DFT results

1. Fe2CrSe4 (P-1): DFT-r2SCAN stiffness matrix element C44 37.2 GPa, stiffness matrix element C55 24.9 GPa, stiffness matrix element C66 32.7 GPa, stiffness matrix element C14 5.3 GPa, stiffness matrix element C15 16.3 GPa, stiffness matrix element C16 -4.8 GPa
2. BaLa2Cr2O7 (I4/mmm): r2SCAN+U stiffness matrix element C11 303 GPa, stiffness matrix element C12 79.7 GPa, stiffness matrix element C13 106 GPa, stiffness matrix element C33 297 GPa, stiffness matrix element C44 92.2 GPa, stiffness matrix element C66 89.9 GPa
3. Mg2Ni2Sn (Immm): DFT-r2SCAN stiffness matrix element C44 16.5 GPa, stiffness matrix element C55 36.8 GPa, stiffness matrix element C66 64.9 GPa
4. LaAs2P3 (P21/m): DFT-r2SCAN stiffness matrix element C11 68.7 GPa, stiffness matrix element C12 33.4 GPa, stiffness matrix element C13 40.2 GPa, stiffness matrix element C22 163 GPa, stiffness matrix element C23 21.5 GPa, stiffness matrix element C33 123 GPa
5. BaMgBi2 (I4/mmm): r2SCAN+rVV10 stiffness matrix element C11 78.7 GPa, stiffness matrix element C12 20.9 GPa, stiffness matrix element C13 19.0 GPa, stiffness matrix element C33 49.2 GPa, stiffness matrix element C44 24.6 GPa, stiffness matrix element C66 33.8 GPa
6. TiCo4Ir (F-43m): DFT-r2SCAN stiffness matrix element C11 347 GPa, stiffness matrix element C12 168 GPa, stiffness matrix element C44 101 GPa
7. Sc3PN (Cmcm): DFT-r2SCAN stiffness matrix element C11 251 GPa, stiffness matrix element C12 64.6 GPa, stiffness matrix element C13 54.9 GPa, stiffness matrix element C22 191 GPa, stiffness matrix element C23 84.6 GPa, stiffness matrix element C33 263 GPa
8. MnGa2TeSe3 (P1): r2SCAN+rVV10 stiffness matrix element C44 30.7 GPa, stiffness matrix element C55 31.3 GPa, stiffness matrix element C66 25.9 GPa, stiffness matrix element C14 1.4 GPa, stiffness matrix element C15 -3.5 GPa, stiffness matrix element C16 4.2 GPa
9. SnNb3S6 (P6_322): DFT-r2SCAN stiffness matrix element C11 167 GPa, stiffness matrix element C12 44.2 GPa, stiffness matrix element C13 21.1 GPa, stiffness matrix element C33 96.8 GPa, stiffness matrix element C44 29.4 GPa
10. Cu2InAlSe4 (I-4): DFT-r2SCAN stiffness matrix element C16 -0.5 GPa
11. Sr4CaAu5 (P4/mmm): DFT-r2SCAN stiffness matrix element C11 71.3 GPa, stiffness matrix element C12 31.7 GPa, stiffness matrix element C13 32.1 GPa, stiffness matrix element C33 75.6 GPa, stiffness matrix element C44 19.4 GPa, stiffness matrix element C66 19.5 GPa
12. K2Hf(PO4)2 (P-3): DFT-r2SCAN stiffness matrix element C15 0.6 GPa